Simulation summary

[PET-MAD-S 1.6 (machine-learned potential)] Ir1 P1 Te1 [Pbca], (001) facet, 18.3 Å film: surface formation energy = 0.7 J/m²